Simulation summary

[WC] Mg4HfZr3Rh4Ga4 [P-43m, cubic] (remark: doubtful: it includes the strain energy of another functional's geometry): energy of mixing from MgHfRhGa and MgZrRhGa in the F-43m structure = -0.107 meV/atom